{"formula": "GaScSr2Li2N4", "sg": "P21, #4", "xc": "HSE06", "calculated smallest direct gap [eV]": 3.41, "calculated band gap with SOC [eV]": 3.21}
{"formula": "TiPbO4", "sg": "C2/c, #15", "xc": "HSE06", "calculated smallest direct gap [eV]": 2.89, "calculated band gap with SOC [eV]": 2.86}
{"formula": "PrNaTe2", "sg": "R-3m, #166", "xc": "HSE06", "remark": "4f levels left out", "calculated smallest direct gap [eV]": 2.71, "calculated band gap with SOC [eV]": 1.43}
{"formula": "NaMgMoO5H", "sg": "Pnma, #62", "xc": "HSE06", "calculated smallest direct gap [eV]": 5.54, "calculated band gap with SOC [eV]": 5.48, "density ρ [g cm⁻³]": 3.34, "E_hull (compound itself excluded from the hull) [meV atom⁻¹]": 1}
{"formula": "InZnMg3SbTe4", "sg": "Cm, #8", "xc": "HSE06", "calculated smallest direct gap [eV]": 2.07, "density ρ [g cm⁻³]": 4.43, "E_hull (compound itself excluded from the hull) [meV atom⁻¹]": 42}
{"formula": "Ga3Cs3Te2S4", "sg": "C2/c, #15", "xc": "HSE06", "calculated smallest direct gap [eV]": 3.07, "calculated band gap with SOC [eV]": 2.78}
{"formula": "Ti2YCeLa2O10", "sg": "Pmn21, #31", "xc": "HSE06", "calculated smallest direct gap [eV]": 2.52}
{"formula": "CdTe", "sg": "Pnnm, #58", "xc": "r²SCAN+rVV10", "calculated smallest direct gap [eV]": 1.25, "measured": "CdTe (F-43m): band gap = 1.44 eV (298 K)"}